Calculated properties

Task: estimate the LDA result for Cu<sub>4</sub>InGa<sub>3</sub>O<sub>8</sub> (C2/m) (ε<sub>biax</sub> = -1.6% in the (001) plane).
Answer: strain energy per atom 5.187 meV/atom and mean biaxial stress (tension positive) -4.480 GPa

Task: estimate the GFN1-xTB (tight binding) result for Al<sub>2</sub>PAs (P3m1) (-2.4% strain along the [0001] axis, no transverse cell relaxation).
Answer: strain energy per atom 5.481 meV/atom and uniaxial stress (tension positive) -3.470 GPa

Task: estimate the PET-MAD-S 1.6 (machine-learned potential) result for α-NaS (uniaxial strain ∥ [11-20]: +3%).
Answer: strain energy per atom 2.831 meV/atom and uniaxial stress (tension positive) 1.385 GPa

Task: estimate the PET-MAD-S 1.6+D3(BJ) (machine-learned potential) result for Sn<sub>2</sub>S<sub>3</sub>Se (P3m1) (ε<sub>biax</sub> = -1% in the (0001) plane).
Answer: strain energy per atom 2.346 meV/atom and mean biaxial stress (tension positive) -1.606 GPa

Q: What does PET-OMAD-S (machine-learned potential) give for TaTi<sub>3</sub>Si<sub>4</sub> (Pmmm) (uniaxial strain ∥ [100]: -0.8%)?
A: The strain energy per atom is 0.321 meV/atom and the uniaxial stress (tension positive) is -0.876 GPa.

Q: What does SevenNet-l3i5 (machine-learned potential) give for ZnSiS3 (Cc) (-1.5% uniaxial strain along [001])?
A: The strain energy per atom is 0.946 meV/atom and the uniaxial stress (tension positive) is -0.918 GPa.

Task: estimate the PBEsol result for CdHgAsBr (R3m) (uniaxial strain ∥ [0001]: -2.4%).
Answer: strain energy per atom 2.383 meV/atom and uniaxial stress (tension positive) -1.014 GPa

Q: What does PBEsol give for ferroelectric LiTaO<sub>3</sub> (R3c) (uniaxial strain ∥ [0001]: +0.8%)?
A: The strain energy per atom is 0.479 meV/atom and the uniaxial stress (tension positive) is 1.785 GPa.